Simulation summary

| Crystal | Space group | System | Theory | Remark | Result |
|---|---|---|---|---|---|
| RuInO4 (ruthenium indium oxide) | P2/c | (001) surface plane, 5.2 Å thick layer | HSEsol | not the ground state | magnetic moment 0.17 μB/atom |
| intermetallic Zr3HfTi2Pd6 | Cmmm | - | r2SCAN+SOC | - | volume 17.5 Å³/atom |
| Mo2CSi (11-20) | P-6m2 | 8.9 Å thick layer | DFT-PBEsol | - | work function 4.29 eV |
| Sc25Cd2N27 (scandium cadmium nitride) | Immm | two dopants in close proximity | BEEF-vdW | - | density of states within about 0.4 eV of the Fermi level 0.212 states/eV per atom |
| In3Au6BiSb2 (indium gold bismuth antimonide) | Cm | - | DFT-PBEsol | - | density of states within about 0.4 eV of the Fermi level 0.362 states/eV per atom; energy of mixing from InAu2Sb and InAu2Bi in the R3m structure 1.521 meV/atom |
| trigonal GeSb4Te7 | - | Ru_Ge, 1/4 substitution | rev-vdW-DF2 | - | substitution energy 1.34 eV |
| ZnBr2 (zinc bromide) | I-42d | (110) surface plane, 6.1 Å thick layer | SOGGA | - | electron affinity 3.61 eV |
| intermetallic AuBi (10-10) | P6_3/mmc | 4.0 Å thick layer | HSEsol | - | calculated band gap 0.00 eV |